Simulation summary

SrYScTe4 (P2/m) was studied in AFQMC on the volume (with the RPA's size correction and r2SCAN's curve), where its bulk modulus by AFQMC equals 35.1 GPa and its volume by AFQMC equals 34.12 Å³ per atom.